Simulation summary

formula	system	functional	remark	common logarithm of the desorption rate coefficient k_des in s⁻¹ at 200 °C	common logarithm of the desorption rate coefficient k_des in s⁻¹ at 300 °C	common logarithm of the desorption rate coefficient k_des in s⁻¹ at 400 °C
HCHO on Mo(111)	-	detailed balance with unit sticking on RPBE//rev-vdW-DF2	the same calculation in rev-vdW-DF2 missed its lab check on binding energies	1.8	4.4	6.2
Al(acac)(CH3)2 adsorbate on the (0001) facet of ruthenium	acac: acetylacetonate	detailed balance with unit sticking on r2SCAN+rVV10//rev-vdW-DF2	the same calculation in rev-vdW-DF2 missed its lab check on binding energies; a pose with a barely broken bond is lower; some starts fell apart, so it may be short-lived	-8.8	-3.6	0.0
AlH2(CH3) adsorbed on the Al-terminated θ-CuAl2(001) surface	-	detailed balance with unit sticking on r2SCAN+rVV10//rev-vdW-DF2	the same calculation in rev-vdW-DF2 missed its lab check on binding energies	-4.7	-0.9	1.7
CH3N(CH3)CH2C(CH3)O adsorbed on the (010) surface of NiSi with mixed Ni/Si termination (lattice parameters b < a < c)	-	detailed balance with unit sticking on r2SCAN+rVV10//rev-vdW-DF2	the same calculation in rev-vdW-DF2 missed its lab check on binding energies	-14.5	-8.3	-4.0